DFT results

crystal	symmetry	system	method	result
PbSeS	P21212	2 + 2 superlattice	HSE	average nearest-neighbor distance for sulfur atoms 2.061 Å
Cu2C2N2SeS	Pm	3 + 3 superlattice	HSE	average nearest-neighbor distance for sulfur atoms 1.667 Å; average nearest-neighbor distance for selenium atoms 1.816 Å